[r2SCAN+rVV10] SiMe3(NHSiMe3) adsorbed on fluorinated wurtzite ZnO(10-10), with 11.9 F per nm², non-dissociative adsorption, θ = 0.50 nm⁻² (remark: the surface is metastable, as it has a lower form; a bond of the surface opens): E_def,surf = 0.92 eV, molecular deformation energy on adsorption = 0.30 eV, interaction energy of the strained adsorbate and surface in the distortion/interaction analysis = -2.85 eV, nonlocal dispersion contribution to the adsorption energy = -0.50 eV